low-density amorphous InGaZnO4 (5.53 g/cm³), Zn atom (bonded to 4 O; 3.87 Å from the defect) at interstitial H (charge -1; as H on metal; nearest metals In at 1.7 Å, Zn at 2.7 Å, In at 2.7 Å, Zn at 3.9 Å and Ga at 3.9 Å); HSE06 on r²SCAN geometries (remark: such values missed their lab check; a learned potential made the glass; usually not the lowest form at this charge; includes a lasting rearrangement of the glass; the sign means little, as η is near 1); ⁶⁷Zn NMR quadrupolar coupling parameter C_Q: -15.9 MHz